Crystal	Space group	System	Theory	Remark	Result
gas-phase reaction Ru(mmp)2 → Ru(mmp) + mmp	-	mmp: 1-methoxy-2-methyl-2-propoxo	ωB97M(2)//PBE0-D3(BJ)	not checked against measurements	bond dissociation enthalpy at 298 K 473.3 kJ/mol
diamond cubic silicon	-	Al_{Si}-Feᵢ complex, q = 0, S = 3/2, approximate Cs symmetry	r2SCAN on HSE06 geometries	-	net spin on all the Al atoms 0.06 electrons; net spin on all the Fe atoms 2.60 electrons; net spin on all the Si atoms 0.34 electrons
perovskite-type SrTiO₃ co-doped on the Ti sublattice with 1 Zn and 2 Ta per 8 formula units	-	most stable configuration found, fully relaxed, P1 symmetry, pseudocubic a ≤ b ≤ c	LDA	the same calculation in PBEsol on the r2SCAN+rVV10 structure missed its lab check; its symmetry isn't settled	optical permittivity along a 5.64; optical permittivity along b 5.64; optical permittivity along c 5.60
indium gallium oxide (amorphous, 2 In per 1 Ga)	-	O atom (bonded to 1 In and 3 Ga; 2.69 Å from the defect) at interstitial H (charge +1; as a hydroxyl; nearest metals Ga at 2.5 Å, Ga at 2.6 Å, In at 2.7 Å, In at 2.8 Å and In at 2.9 Å)	HSE06 on r2SCAN geometries	such values missed their lab check; a learned potential made the glass	quadrupole coupling C_Q of ¹⁷O -2.67 MHz
niobium nitride	P6̄m2	W diffusion via vacancies, substitutional on the Nb site, paired with V_Nb	r²SCAN	this method missed its lab check	activation energy of diffusion at a fixed vacancy concentration 3.15 eV
gaseous GaCl(OiPr)⁺	-	singlet, cation of: chloro(isopropoxo)gallium	ωB97X-D3(BJ)	the ion is at best metastable	zero-point energy 2.715 eV
gaseous GaMe2(CF3)	-	name: dimethyl(trifluoromethyl)gallium	binary-encounter-Bethe (BEB) theory on Hartree-Fock orbitals with an ωB97M-V threshold	not checked against measurements	total electron-impact ionization cross section at 100 eV 12.5 Å²; total electron-impact ionization cross section at 200 eV 10.8 Å²; total electron-impact ionization cross section at 500 eV 6.95 Å²; total electron-impact ionization cross section at 1000 eV 4.41 Å²
SiH(NMe2)3 adsorbed on bare rutile SnO2(110)	-	coverage 0.78 per nm², reacted: split into SiC6H18N3 (on O and Sn) and H (on O), 1 Si-H bond opened	r2SCAN+rVV10	not checked against measurements; electrons probably enter the slab's conduction band, so it's sensitive to the cell and method; depends on the slab's thickness; other products may be lower	reactive adsorption energy from the gas (negative if exothermic) -4.38 eV